Task: estimate the PBEsol result for ZnSnCl6 (P312).
Answer: bulk modulus 40 GPa

Task: estimate the SevenNet-l3i5+D3(BJ) (machine-learned potential) result for C3H5As3O8 (Cmc21) (remark: doubtful: the cell is unstable against strain in DFT).
Answer: bulk modulus 31 GPa

Q: What does HSE06 give for Fr3HBr2 (P-3m1)?
A: The bulk modulus is 9 GPa.

Task: estimate the LDA result for GaS (gallium(II) sulfide) (Pnnm).
Answer: bulk modulus 46 GPa
In the lab, GaS (P63/mmc) shows a bulk modulus of 37 GPa.

Q: What does MACE-MPA-0 (machine-learned potential) give for Mg6Pt2Ag (P-3m1)?
A: The bulk modulus is 70 GPa.

Task: estimate the PET-OMat-S (machine-learned potential) result for K2PdS2 (Cmc21).
Answer: bulk modulus 33 GPa

Task: estimate the CHGNet 0.3.0 (machine-learned potential) result for NaLuCo4O8 (F-43m).
Answer: bulk modulus 123 GPa

Q: What does PBEsol give for KGaPbS4 (I-4)?
A: The bulk modulus is 16 GPa.